{"formula": "monoclinic HfO2", "sg": "P21/c", "case": "interstitial Fe, charge -1, spin 1/2, about C1 symmetry, nucleus: Hf with 7 O at 2.04 to 2.25 Å, 4.43 Å from the atom with the most spin", "xc": "DD-PBE0 on HSE06 geometries", "remark": "hardly checked against measurements for such a metal; the orbital term is left out, and may be large; the isotropic part lacks core polarization", "¹⁷⁷Hf Fermi contact hyperfine interaction [MHz]": 10.7, "b(¹⁷⁷Hf) in A∥ = a + 2b [MHz]": 0.87}